{"compound": "AgGdSrTe3", "space_group": "No. 63", "method": "r²SCAN+rVV10", "EFG tensor eigenvalue V_zz for Gd [×10²¹ V/m²]": 3.76, "quadrupole asymmetry parameter for gadolinium": 0.63, "magnitude of the Gd quadrupole coupling constant [MHz]": 116, "highest Gd NQR frequency [MHz]": 61.5}
{"compound": "BaCeCuTe3", "space_group": "No. 63", "method": "r²SCAN+rVV10", "EFG tensor eigenvalue V_zz for Ba [×10²¹ V/m²]": -3.38, "quadrupole asymmetry parameter for barium": 0.60, "magnitude of the Ba quadrupole coupling constant [MHz]": 19.3, "highest Ba NQR frequency [MHz]": 10.2, "EFG tensor eigenvalue V_zz for Cu [×10²¹ V/m²]": -1.01, "quadrupole asymmetry parameter for copper": 0.17}
{"compound": "TiZn13", "space_group": "No. 12", "method": "r2SCAN", "EFG tensor eigenvalue V_zz for Ti [×10²¹ V/m²]": -2.17, "quadrupole asymmetry parameter for titanium": 0.44, "magnitude of the Ti quadrupole coupling constant [MHz]": 12.9, "highest Ti NQR frequency [MHz]": 2.72}
{"compound": "Br6InMnTl", "space_group": "No. 163", "method": "r²SCAN+U+rVV10", "EFG tensor eigenvalue V_zz for In [×10²¹ V/m²]": -0.135, "quadrupole asymmetry parameter for indium": 0.02, "magnitude of the In quadrupole coupling constant [MHz]": 2.52, "highest In NQR frequency [MHz]": 0.420, "EFG tensor eigenvalue V_zz for Br [×10²¹ V/m²]": -20.8, "quadrupole asymmetry parameter for bromine": 0.94}
{"compound": "I2SnY2", "space_group": "No. 164", "method": "r²SCAN+rVV10", "EFG tensor eigenvalue V_zz for Y [×10²¹ V/m²]": 0.44, "quadrupole asymmetry parameter for yttrium": 0.00, "EFG tensor eigenvalue V_zz for Sn [×10²¹ V/m²]": -0.28, "quadrupole asymmetry parameter for tin": 0.00, "EFG tensor eigenvalue V_zz for I [×10²¹ V/m²]": -2.32, "quadrupole asymmetry parameter for iodine": 0.00}
{"compound": "CuRuI6", "space_group": "C2/m", "method": "r²SCAN+U+rVV10", "EFG tensor eigenvalue V_zz for Cu [×10²¹ V/m²]": 2.19, "quadrupole asymmetry parameter for copper": 0.71, "magnitude of the Cu quadrupole coupling constant [MHz]": 11.7, "highest Cu NQR frequency [MHz]": 6.30, "EFG tensor eigenvalue V_zz for Ru [×10²¹ V/m²]": 4.51, "quadrupole asymmetry parameter for ruthenium": 0.17}
{"compound": "AuScZn", "space_group": "No. 71", "method": "r2SCAN", "EFG tensor eigenvalue V_zz for Sc [×10²¹ V/m²]": 0.56, "quadrupole asymmetry parameter for scandium": 0.66, "magnitude of the Sc quadrupole coupling constant [MHz]": 3.00, "highest Sc NQR frequency [MHz]": 0.613, "EFG tensor eigenvalue V_zz for Zn [×10²¹ V/m²]": 10.6, "quadrupole asymmetry parameter for zinc": 0.12}
{"compound": "In2NbSe6Ta2", "space_group": "No. 155", "method": "r2SCAN", "EFG tensor eigenvalue V_zz for In [×10²¹ V/m²]": -3.31, "quadrupole asymmetry parameter for indium": 0.00, "magnitude of the In quadrupole coupling constant [MHz]": 61.7, "highest In NQR frequency [MHz]": 10.3, "EFG tensor eigenvalue V_zz for Ta [×10²¹ V/m²]": -8.48, "quadrupole asymmetry parameter for tantalum": 0.00}
{"compound": "O6WY2", "space_group": "No. 13", "method": "r2SCAN", "EFG tensor eigenvalue V_zz for W [×10²¹ V/m²]": -27.5, "quadrupole asymmetry parameter for tungsten": 0.34}
{"compound": "DyLi4S8Y3", "space_group": "No. 166", "method": "r2SCAN", "EFG tensor eigenvalue V_zz for Y [×10²¹ V/m²]": 1.02, "quadrupole asymmetry parameter for yttrium": 0.02}
{"compound": "Br8CsTl3", "space_group": "No. 164", "method": "r²SCAN+rVV10", "EFG tensor eigenvalue V_zz for Cs [×10²¹ V/m²]": -7.46, "quadrupole asymmetry parameter for cesium": 0.00, "magnitude of the Cs quadrupole coupling constant [MHz]": 0.619, "highest Cs NQR frequency [MHz]": 0.133}
{"compound": "Au2RhZr", "space_group": "No. 119", "method": "r2SCAN", "EFG tensor eigenvalue V_zz for Zr [×10²¹ V/m²]": -2.09, "quadrupole asymmetry parameter for zirconium": 0.00, "magnitude of the Zr quadrupole coupling constant [MHz]": 8.91, "highest Zr NQR frequency [MHz]": 2.67}
{"compound": "Ba2Si6Sr", "space_group": "No. 191", "method": "r2SCAN", "EFG tensor eigenvalue V_zz for Ba [×10²¹ V/m²]": -2.59, "quadrupole asymmetry parameter for barium": 0.00, "magnitude of the Ba quadrupole coupling constant [MHz]": 14.8, "highest Ba NQR frequency [MHz]": 7.40, "EFG tensor eigenvalue V_zz for Sr [×10²¹ V/m²]": -1.53, "quadrupole asymmetry parameter for strontium": 0.00}
{"compound": "BaCuZn3", "space_group": "No. 63", "method": "r2SCAN", "EFG tensor eigenvalue V_zz for Ba [×10²¹ V/m²]": -12.5, "quadrupole asymmetry parameter for barium": 0.21, "magnitude of the Ba quadrupole coupling constant [MHz]": 71.4, "highest Ba NQR frequency [MHz]": 36.0, "EFG tensor eigenvalue V_zz for Cu [×10²¹ V/m²]": -3.65, "quadrupole asymmetry parameter for copper": 0.02}
{"compound": "CaO6PtSb", "space_group": "No. 163", "method": "r2SCAN", "EFG tensor eigenvalue V_zz for Ca [×10²¹ V/m²]": -1.35, "quadrupole asymmetry parameter for calcium": 0.00, "magnitude of the Ca quadrupole coupling constant [MHz]": 1.33, "highest Ca NQR frequency [MHz]": 0.286, "EFG tensor eigenvalue V_zz for Sb [×10²¹ V/m²]": 7.42, "quadrupole asymmetry parameter for antimony": 0.00}
{"compound": "C8H20AgBiI5N", "space_group": "No. 2", "method": "r²SCAN+rVV10", "EFG tensor eigenvalue V_zz for Ag [×10²¹ V/m²]": -1.86, "quadrupole asymmetry parameter for silver": 1, "EFG tensor eigenvalue V_zz for Bi [×10²¹ V/m²]": -16.6, "quadrupole asymmetry parameter for bismuth": 0.09, "magnitude of the Bi quadrupole coupling constant [MHz]": 169, "highest Bi NQR frequency [MHz]": 28.2}
{"compound": "Al6BaCo2Ga3", "space_group": "No. 191", "method": "r2SCAN", "EFG tensor eigenvalue V_zz for Ba [×10²¹ V/m²]": -1.05, "quadrupole asymmetry parameter for barium": 0.00, "magnitude of the Ba quadrupole coupling constant [MHz]": 5.99, "highest Ba NQR frequency [MHz]": 2.99, "EFG tensor eigenvalue V_zz for Co [×10²¹ V/m²]": -2.67, "quadrupole asymmetry parameter for cobalt": 0.00}
{"compound": "P3Pt7Sr2Ta", "space_group": "No. 119", "method": "r2SCAN", "EFG tensor eigenvalue V_zz for Sr [×10²¹ V/m²]": -2.07, "quadrupole asymmetry parameter for strontium": 0.50, "magnitude of the Sr quadrupole coupling constant [MHz]": 15.2, "highest Sr NQR frequency [MHz]": 2.49, "EFG tensor eigenvalue V_zz for Ta [×10²¹ V/m²]": 0.83, "quadrupole asymmetry parameter for tantalum": 0.00}
{"compound": "AlC4Ti6", "space_group": "No. 63", "method": "r2SCAN", "EFG tensor eigenvalue V_zz for Al [×10²¹ V/m²]": 1.39, "quadrupole asymmetry parameter for aluminum": 0.03, "magnitude of the Al quadrupole coupling constant [MHz]": 4.94, "highest Al NQR frequency [MHz]": 1.48}
{"compound": "CsAg2Ca2F7", "space_group": "I4/mmm", "method": "r2SCAN", "EFG tensor eigenvalue V_zz for Ca [×10²¹ V/m²]": -0.89, "quadrupole asymmetry parameter for calcium": 0.00, "magnitude of the Ca quadrupole coupling constant [MHz]": 0.874, "highest Ca NQR frequency [MHz]": 0.187}
{"compound": "As3CsO8", "space_group": "No. 15", "method": "r2SCAN", "EFG tensor eigenvalue V_zz for Cs [×10²¹ V/m²]": 3.78, "quadrupole asymmetry parameter for cesium": 0.55, "magnitude of the Cs quadrupole coupling constant [MHz]": 0.313, "highest Cs NQR frequency [MHz]": 0.065}
{"compound": "Ag4Ba2GeSb3", "space_group": "No. 115", "method": "r²SCAN+rVV10", "EFG tensor eigenvalue V_zz for Ba [×10²¹ V/m²]": 2.96, "quadrupole asymmetry parameter for barium": 0.28, "magnitude of the Ba quadrupole coupling constant [MHz]": 16.9, "highest Ba NQR frequency [MHz]": 8.56, "EFG tensor eigenvalue V_zz for Ge [×10²¹ V/m²]": -18.5, "quadrupole asymmetry parameter for germanium": 0.00}
{"compound": "Ga2Rh3Zn", "space_group": "No. 164", "method": "r2SCAN", "EFG tensor eigenvalue V_zz for Zn [×10²¹ V/m²]": -0.45, "quadrupole asymmetry parameter for zinc": 0.00, "magnitude of the Zn quadrupole coupling constant [MHz]": 1.34, "highest Zn NQR frequency [MHz]": 0.402, "EFG tensor eigenvalue V_zz for Ga [×10²¹ V/m²]": 0.52, "quadrupole asymmetry parameter for gallium": 0.00}
{"compound": "CrP2", "space_group": "No. 12", "method": "r2SCAN", "EFG tensor eigenvalue V_zz for Cr [×10²¹ V/m²]": 4.85, "quadrupole asymmetry parameter for chromium": 0.82, "magnitude of the Cr quadrupole coupling constant [MHz]": 17.6, "highest Cr NQR frequency [MHz]": 9.73}
{"compound": "B2Mn4O25S6", "space_group": "No. 147", "method": "r²SCAN+U", "EFG tensor eigenvalue V_zz for B [×10²¹ V/m²]": -0.91, "quadrupole asymmetry parameter for boron": 0.00, "magnitude of the B quadrupole coupling constant [MHz]": 0.889, "highest B NQR frequency [MHz]": 0.444, "EFG tensor eigenvalue V_zz for S [×10²¹ V/m²]": 2.47, "quadrupole asymmetry parameter for sulfur": 0.53}
{"compound": "AgAlSe2", "space_group": "P42/m", "method": "r²SCAN+rVV10", "EFG tensor eigenvalue V_zz for Ag [×10²¹ V/m²]": -20.1, "quadrupole asymmetry parameter for silver": 0.23, "EFG tensor eigenvalue V_zz for Al [×10²¹ V/m²]": -0.51, "quadrupole asymmetry parameter for aluminum": 0.00, "magnitude of the Al quadrupole coupling constant [MHz]": 1.80, "highest Al NQR frequency [MHz]": 0.540}
{"compound": "Hf2InZn", "space_group": "No. 123", "method": "r2SCAN", "EFG tensor eigenvalue V_zz for Hf [×10²¹ V/m²]": 14.5, "quadrupole asymmetry parameter for hafnium": 0.05, "magnitude of the Hf quadrupole coupling constant [MHz]": 1180, "highest Hf NQR frequency [MHz]": 253, "EFG tensor eigenvalue V_zz for Zn [×10²¹ V/m²]": -5.13, "quadrupole asymmetry parameter for zinc": 0.00}
{"compound": "C14H14INO", "space_group": "No. 4", "method": "r²SCAN+rVV10", "EFG tensor eigenvalue V_zz for O [×10²¹ V/m²]": -17.5, "quadrupole asymmetry parameter for oxygen": 0.31, "magnitude of the O quadrupole coupling constant [MHz]": 10.8, "highest O NQR frequency [MHz]": 3.19, "EFG tensor eigenvalue V_zz for N [×10²¹ V/m²]": -5.87, "quadrupole asymmetry parameter for nitrogen": 0.37}
{"compound": "C9H21Bi", "space_group": "No. 7", "method": "r²SCAN+rVV10", "EFG tensor eigenvalue V_zz for Bi [×10²¹ V/m²]": -53.4, "quadrupole asymmetry parameter for bismuth": 0.04, "magnitude of the Bi quadrupole coupling constant [MHz]": 545, "highest Bi NQR frequency [MHz]": 90.7}
{"compound": "CrMn2O5", "space_group": "No. 13", "method": "r²SCAN+U", "EFG tensor eigenvalue V_zz for Cr [×10²¹ V/m²]": -2.39, "quadrupole asymmetry parameter for chromium": 0.63, "magnitude of the Cr quadrupole coupling constant [MHz]": 8.67, "highest Cr NQR frequency [MHz]": 4.62}
{"compound": "AuF6Sr", "space_group": "No. 2", "method": "r2SCAN", "EFG tensor eigenvalue V_zz for Sr [×10²¹ V/m²]": -5.82, "quadrupole asymmetry parameter for strontium": 0.31, "magnitude of the Sr quadrupole coupling constant [MHz]": 42.9, "highest Sr NQR frequency [MHz]": 7.10}
{"compound": "MoO9Sn2Sr3", "space_group": "No. 12", "method": "r²SCAN+U", "EFG tensor eigenvalue V_zz for Sn [×10²¹ V/m²]": -3.62, "quadrupole asymmetry parameter for tin": 0.13, "EFG tensor eigenvalue V_zz for Mo [×10²¹ V/m²]": -7.98, "quadrupole asymmetry parameter for molybdenum": 0.08, "magnitude of the Mo quadrupole coupling constant [MHz]": 4.24, "highest Mo NQR frequency [MHz]": 1.27}